- IGZO (ZnInGaO4) (R3m), zirconium dopant on a gallium site (Zr_{Ga}), ordered approximant, 1e20 defects/cc, each with charge +1, excl. free-carrier scattering, directional avg.: HSE06 (partly with r²SCAN force constants) + T-matrix and Boltzmann transport (remark: the same calculation in r2SCAN missed its lab check on dopants that give free carriers; the defect's scattering is probably a little low; the real, disordered material conducts heat much less well) lattice thermal conductivity at 200 K 41.3 W/(m K), lattice thermal conductivity at 400 K 17.1 W/(m K), lattice thermal conductivity at 600 K 10.8 W/(m K)
- zinc-blende GeSi (F-43m), Sn on Si's site, ordered model, neutral, 1e20 defects/cm³: PBEsol (partly with r²SCAN force constants) + T-matrix and Boltzmann transport (remark: the same calculation in r2SCAN missed its lab check; the real, disordered material conducts heat much less well) lattice thermal conductivity at 200 K 68.5 W/(m K), lattice thermal conductivity at 400 K 38.6 W/(m K), lattice thermal conductivity at 600 K 27.7 W/(m K)
- wurtzite beryllia, sulfur dopant on an oxygen site (S_{O}), charge state 0, defect concentration 1×10²⁰ cm⁻³, orientational average: PBEsol (partly with r²SCAN force constants) + T-matrix and Boltzmann transport (remark: the same calculation in r2SCAN missed its lab check) lattice thermal conductivity at 200 K 353 W/(m K), lattice thermal conductivity at 400 K 167 W/(m K), lattice thermal conductivity at 600 K 112 W/(m K)
- alpha-aluminium oxide, yttrium dopant on an aluminum site (Y_{Al}), charge state 0, defect concentration 1×10²⁰ cm⁻³, orientational average: PBEsol (partly with r²SCAN force constants) + T-matrix and Boltzmann transport (remark: the same calculation in r2SCAN missed its lab check) lattice thermal conductivity at 200 K 42.0 W/(m K), lattice thermal conductivity at 400 K 19.7 W/(m K), lattice thermal conductivity at 600 K 13.5 W/(m K)